First-principles data

compound & space group & functional & ΔH$_f$ [eV per atom] \\
\hline
ordered InP$_{0.375}$Sb$_{0.625}$ & No. 21 & SevenNet-l3i5 (machine-learned potential) & 0.06 \\